amorphous HfO₂ with 6.7 OH/nm², band of the Hf-O stretch of O bonded to two Hf (mixed with the Hf-O stretch of OH bonded to two Hf; one mode per cell) at the reacting site before the step O-H* + O-HfCl3* → (O)2HfCl2* + HCl (earlier: HfCl4 binds at O-H and loses Cl as HCl), 1.2 nm² cell; r2SCAN+rVV10 (remark: not checked against measurements; one small patch, and a learned potential made the glass; less sure, as it couples to atoms that were held); infrared band strength per cell for out-of-plane polarisation 8.2 km/mol
amorphous SiO2 with 4.1 OH per nm², band of the symmetric C-H stretch of CH2 bonded to C and N (one mode per cell) at the reacting site after the step (O)2Hf(NEtMe)2* + H2O → (O)2Hf(NEtMe)(OH)* + HNEtMe (earlier: Hf(NEtMe)4 binds at O-H and loses NEtMe as HNEtMe, then the grafted group loses NEtMe as HNEtMe to another O-H), 1.5 nm² cell; r2SCAN+rVV10 (remark: not checked against measurements; one small patch, and a learned potential made the glass; the product may have lower forms); infrared band strength per cell for out-of-plane polarisation 12 km/mol
β-phase Si₃N₄ (0001) surface with areal densities of 6.0 NH₂/nm² and 6.0 NH/nm², band of the Si-N stretch of NH2 bonded to Hf and Si (the higher in wavenumber of 2 such; one mode per cell) at the reacting site before the step N-HfCl2(NH2)* + NH3 → N-HfCl(NH2)2* + HCl (earlier: HfCl4 binds at N-H and loses Cl as HCl, then NH3 replaces the grafted group's Cl with NH2, releasing HCl), 1.5 nm² cell; rev-vdW-DF2 (remark: not checked against measurements); infrared band strength per cell for out-of-plane polarisation 94 km/mol
amorphous InGaZnO₄ with 6.9 OH/nm², band of the O-H stretch of OH bonded to Ga (one mode per cell) at the reacting site before the step O-H* + O-Si(SiCl3)Cl2* → (O)2Si(SiCl3)Cl* + HCl (earlier: Si2Cl6 binds at O-H and loses Cl as HCl; SiCl3 = trichlorosilyl), 1.2 nm² cell; r2SCAN+rVV10 (remark: not checked against measurements; one small patch, and a learned potential made the glass); infrared band strength per cell for out-of-plane polarisation 3.8 km/mol
H-terminated Si(100)-(2×1) (one H per dimer atom), band of the C-C stretch of CH bonded to two C (mixed with the bend of CH bonded to two C; the 3rd highest in wavenumber of 4 such; one mode per cell) at the reacting site after the step Si-H* + SiPh(OMe)3 → Si-SiPh(OMe)2* + MeOH, 1.2 nm² cell; rev-vdW-DF2 (remark: not checked against measurements; the product may have lower forms); infrared band strength per cell for out-of-plane polarisation 0.3 km/mol
Ru(0001) (clean), band of the skeletal bend at CH bonded to two C and Ru (mixed with the bend of CH bonded to two C and Ru; the highest in wavenumber of 4 such; 2 modes per cell) at the reacting site after the step RuCp2 → C10H9Ru* + H* (RuCp2 dissociates at a C-H bond of a ring), 1.0 nm² cell; r2SCAN+rVV10 (remark: not checked against measurements; the product may have lower forms); infrared band strength per cell for out-of-plane polarisation 0.1 km/mol